compound & space group & case & functional & result \\
\hline
GdCuO2 & No. 166 & - & r2SCAN+U+rVV10 & bulk modulus 124 GPa \\
Hf2Te & No. 194 & - & r²SCAN & shear modulus 66 GPa; Young's modulus 165 GPa \\
Ba4CaMgSi8B4O28(110) & No. 8 & - & r²SCAN & surface energy 1.04 J/m² \\
Cs2HfF6 & No. 164 & - & r²SCAN & density 5.28 g/cm³; energy above competing phases -43 meV/atom; cohesive energy 5.16 eV/atom \\
Ca3Pd6Sb5 & No. 59 & - & r²SCAN & volume 21.4 Å³ per atom \\
K2Pd2Sn & No. 166 & - & r2SCAN+rVV10 & density 3.69 g/cm³; energy above competing phases 35 meV/atom; cohesive energy 3.14 eV/atom \\
Zr8O3N2 & No. 12 & - & r²SCAN & elongation of the equilibrium shape 1.02; flatness of the equilibrium shape 1.09; share of the equilibrium shape on its main form of face 19 %; mean surface energy of the equilibrium shape 1.79 J/m²; formation energy of a 5 nm particle -1.722 eV per atom; sphericity of the equilibrium shape 0.95 \\
La7Y24VO48 & R-3 & - & HSE & density 5.30 g/cm³; energy above competing phases 39 meV/atom \\
Ag7ZnCr8Hf8S32(111) & No. 42 & - & r²SCAN & surface energy 0.72 J/m² \\
Rb16Li8InAl7H48 & No. 12 & - & r2SCANh & volume 14.8 Å³ per atom \\
Y2GaS & No. 63 & - & r2SCAN+rVV10 & net magnetic moment 0.00 μB per atom \\
Pt3Te2 & Cmcm & (111) surface & r²SCAN & work function 4.60 eV \\